Calculated properties

Compound & Symmetry & Functional & Density of states within about 0.2 eV of the Fermi level [states/eV per atom] \\
\hline
rhombohedral GaB$_4$As$_5$ & R3m & rSCAN & 0.042 \\